Calculated properties

With HISS, we obtain for Ca2SiGeO6 in Fm-3m (remark: doubtful: the cell and its end members may not have kept one structure) an excess enthalpy over a mechanical mixture of Pm-3m CaSiO3 and Pm-3m CaGeO3 of 1.152 meV per atom.